Calculations on the reaction Al-O + H2 → Al-H + H-O of one molecule with one Al-O bond in glassy Zr2Al2O7 (at one 1.81 Å bond between the attacked Al (bonded to 5 O) and the leaving O (bonded to 1 Al and 2 Zr, at 101° and 125° to the bond), selected for its low transition state) with r²SCAN+rVV10 (remark: a learned potential made the glass; the attacked bond doesn't fully break) yield a computed electronic gap of the cell at k = 0 in the transition state (TS) of 3.50 eV and a computed cell bandgap at the Γ point after the reaction of 3.30 eV.

Calculations on the reaction Ta-O + CH3OH → Ta-OCH3 + H-O of one molecule with one Ta-O bond in glassy Ta2O5 (one representative site, d(Ta–O) = 1.84 Å, ∠Ta–O–Ta = 145°, attacked Ta bound to 6 O, leaving O to 2 Ta) with PBE0-D3(BJ) on r²SCAN+rVV10 geometries (remark: a learned potential made the glass) yield a computed zone-centre energy gap of the cell prior to the molecule's arrival of 5.52 eV and a computed zone-centre energy gap of the cell before the neighbouring molecule reacts of 5.37 eV.

Calculations on the reaction Zn-O + CH3OH → Zn-OCH3 + H-O of one molecule with one Zn-O bond in glassy InGaZnO4 (one typical scissile bond of 2.01 Å, first coordination shell of the attacked Zn: 4 O, of the leaving O: 2 Zn, 2 In at 107°, 118° and 127° from the bond) with PBE0-D3(BJ) on r²SCAN+rVV10 geometries (remark: a learned potential made the glass; the molecule falls apart with no barrier) yield a computed cell bandgap at the Γ point after the reaction of 3.46 eV.

Calculations on the reaction Si-N + HCl → Si-Cl + H-N of one molecule with one Si-N bond in amorphous silicon nitride with excess silicon and 13 at.% incorporated H (SiN:H, simulated as Si52N56H16) (at one 1.73 Å bond picked as typical, with the attacked Si bonded to 1 H, 2 N and 1 Si, and the leaving N to 3 Si at angles of 108° and 127° to the bond) with r²SCAN+rVV10 (remark: the glass is a bond-switching model; the highest of 2 saddles; the attacked bond doesn't fully break; a higher saddle may lie on the way) yield a computed electronic gap of the cell at k = 0 in the transition state (TS) of 2.54 eV.

With PBE0-D3(BJ) on r²SCAN+rVV10 geometries, we obtain for the reaction Ge-Ge + H2 → Ge-H + H-Ge of one molecule with one Ge-Ge bond in amorphous GeSe (at one 2.7 Å bond picked for a low transition state, with the attacked Ge bonded to 3 Se and 1 Ge, and the leaving Ge to 2 Se and 2 Ge at angles of 101°, 113° and 127° to the bond) (remark: a learned potential made the glass) a computed zone-centre energy gap of the cell prior to the molecule's arrival of 1.92 eV, a computed zone-centre energy gap of the cell before the neighbouring molecule reacts of 1.83 eV, a computed electronic gap of the cell at k = 0 in the transition state (TS) of 1.81 eV and a computed cell bandgap at the Γ point after the reaction of 1.86 eV.

Calculations on the reaction Si-O + CH3OH → Si-OCH3 + H-O of one molecule with one Si-O bond in glassy HfSiO4 (one representative site, d(Si–O) = 1.62 Å, ∠Si–O–Si = 133°, attacked Si bound to 4 O, leaving O to 2 Si) with PBE0-D3(BJ) on r²SCAN+rVV10 geometries (remark: a learned potential made the glass) yield a computed zone-centre energy gap of the cell prior to the molecule's arrival of 6.57 eV, a computed zone-centre energy gap of the cell before the neighbouring molecule reacts of 5.79 eV, a computed electronic gap of the cell at k = 0 in the transition state (TS) of 6.34 eV and a computed cell bandgap at the Γ point after the reaction of 6.20 eV.

Calculations on the reaction Si-O + CH3OH → Si-OCH3 + H-O of one molecule with one Si-O bond in porous organosilicate glass (SiCOH) with a CH3:Si ratio of 2:3 (Si27C18O45H54 model) (one representative site, d(Si–O) = 1.61 Å, ∠Si–O–Si = 143°, attacked Si bound to 4 O, leaving O to 2 Si) with PBE0-D3(BJ) on r²SCAN+rVV10 geometries (remark: the glass is a bond-switching model; the highest of 2 saddles) yield a computed electronic gap of the cell at k = 0 in the transition state (TS) of 7.04 eV.

Calculations on the reaction La-O + HCl → La-Cl + H-O of one molecule with one La-O bond in amorphous La2Si2O7 (at one 2.46 Å bond picked as typical, with the attacked La bonded to 6 O, and the leaving O to 1 Si and 2 La at angles of 120° and 132° to the bond) with PBE0-D3(BJ) on r²SCAN+rVV10 geometries (remark: a learned potential made the glass; the molecule falls apart with no barrier) yield a computed cell bandgap at the Γ point after the reaction of 6.67 eV.

Calculations on the reaction Si-C + HCl → Si-Cl + H-C of one molecule with one Si-C bond in Si40O40N18C10H14 model of amorphous SiOCN with 11 at.% hydrogen (scission of one typical 2.02 Å bond, first shell of attacked Si: 2 O + 2 C, of departing C: 4 Si, Si–C–Si angles involving this bond 100°, 110° and 122°) with PBE0-D3(BJ) on r²SCAN+rVV10 geometries (remark: the glass is a bond-switching model) yield a computed zone-centre energy gap of the cell prior to the molecule's arrival of 6.46 eV, a computed zone-centre energy gap of the cell before the neighbouring molecule reacts of 6.55 eV and a computed cell bandgap at the Γ point after the reaction of 6.17 eV.

With PBE0-D3(BJ) on r²SCAN+rVV10 geometries, we obtain for the reaction Zn-O + H2 → Zn-H + H-O of one molecule with one Zn-O bond in glassy ZnSnO3 (at one 2 Å bond between the attacked Zn (bonded to 4 O) and the leaving O (bonded to 1 Zn and 2 Sn, at 102° and 117° to the bond), selected for its low transition state) (remark: a learned potential made the glass) a computed zone-centre energy gap of the cell prior to the molecule's arrival of 3.13 eV and a computed zone-centre energy gap of the cell before the neighbouring molecule reacts of 3.23 eV.

Calculations on the reaction W-O + H2 → W-H + H-O of one molecule with one W-O bond in glassy WO3 (one representative site, d(W–O) = 2.02 Å, ∠W–O–W = 170°, attacked W bound to 5 O, leaving O to 2 W) with PBE0-D3(BJ) on r²SCAN+rVV10 geometries (remark: a learned potential made the glass; its cells are open ones, with large voids) yield a computed zone-centre energy gap of the cell prior to the molecule's arrival of 4.34 eV and a computed zone-centre energy gap of the cell before the neighbouring molecule reacts of 4.34 eV.

With PBE0-D3(BJ) on r²SCAN+rVV10 geometries, we obtain for the reaction Nb-O + CH3OH → Nb-OCH3 + H-O of one molecule with one Nb-O bond in glassy Nb2O5 (attack on the Nb of an NbO6 unit at one 2.05 Å bond chosen for a low saddle point, leaving O shared by 2 Nb with a bridging angle of 135°) (remark: a learned potential made the glass) a computed zone-centre energy gap of the cell prior to the molecule's arrival of 4.87 eV and a computed zone-centre energy gap of the cell before the neighbouring molecule reacts of 4.87 eV.

Calculations on the reaction Al-O + HBr → Al-Br + H-O of one molecule with one Al-O bond in glassy Al2SiO5 (for one representative 1.91 Å Al–O bond, attacked Al coordinated by 6 O, leaving O by 3 Al, at 95° and 164° to the breaking bond) with PBE0-D3(BJ) on r²SCAN+rVV10 geometries (remark: a learned potential made the glass; the molecule falls apart with no barrier) yield a computed cell bandgap at the Γ point after the reaction of 6.17 eV.

With PBE0-D3(BJ) on r²SCAN+rVV10 geometries, we obtain for the reaction B-O + H2S → B-SH + H-O of one molecule with one B-O bond in BPSG with an atomic ratio B:P:Si = 3:2:14 (modeled as Si28B6P4O75) (at a representative 1.36 Å B–O bond, attacked B coordinated by 3 O, leaving O by 1 B and 1 Si, B–O–Si angle 137°) (remark: the glass is a bond-switching model; the attacked bond doesn't fully break) a computed electronic gap of the cell at k = 0 in the transition state (TS) of 6.74 eV and a computed cell bandgap at the Γ point after the reaction of 6.22 eV.

With PBE0-D3(BJ) on r²SCAN+rVV10 geometries, we obtain for the reaction La-O + NH3 → La-NH2 + H-O of one molecule with one La-O bond in glassy La2Hf2O7 (at a representative 2.55 Å La–O bond, with the attacked La coordinated by 8 O, and the leaving O by 1 Hf and 3 La at 101°, 111° and 115° to that bond) (remark: a learned potential made the glass; the attacked bond doesn't fully break; a higher saddle may lie on the way) a computed electronic gap of the cell at k = 0 in the transition state (TS) of 5.85 eV.

With r²SCAN+rVV10, we obtain for the reaction P-O + CH3OH → P-OCH3 + H-O of one molecule with one P-O bond in phosphosilicate glass (PSG) with P:Si = 1:8 (Si32P4O74 model) (one bond selected for low E_product, r = 1.59 Å, θ(P–O–P) = 132°, nearest neighbors of attacked P: 4 O, of leaving O: 2 P) (remark: the glass is a bond-switching model) a computed zone-centre energy gap of the cell prior to the molecule's arrival of 5.77 eV, a computed zone-centre energy gap of the cell before the neighbouring molecule reacts of 4.90 eV and a computed cell bandgap at the Γ point after the reaction of 5.48 eV.